{"formula": "GeSn3", "sg": "P2/m, No. 10", "xc": "LDA", "mean Sn-site bond distance (CN = 4) [Å]": 2.748}
{"formula": "K2Hg3Sn2S8", "sg": "C2, No. 5", "xc": "PBEsol", "mean Sn-site bond distance (CN = 4) [Å]": 2.409}
{"formula": "Sn3Si5", "sg": "Pm, No. 6", "xc": "PBE", "mean Sn-site bond distance (CN = 4) [Å]": 2.640}
{"formula": "Zr3SnO8", "sg": "I-42m, No. 121", "xc": "PBE", "remark": "doubtful", "mean Sn-site bond distance (CN = 4) [Å]": 1.993}